First-principles data

compound, case, functional, mean length of its N-Si bonds to the surface (before the kick) [Å], N-H bond length within the group (before the kick) [Å], net charge of the group from Bader analysis before the impulse [e], q_Bader of the kicked N (before the kick) [e], pre-recoil average Bader net charge of the silicon atoms bonded to it [e]
β-Si3N4(0001) with 6.0 F and 6.0 NH per nm², "recoil ejection of NH from the surface, recoil group: whole NH, direction: outward normal, N-Si bonds to surface: 2, depth of group's N below highest atom: 1.32 Å, cell: 1.50 nm², temperature: 0 K", DFT-r2SCAN, 1.70, 1.02, -1.51, -1.98, 3.10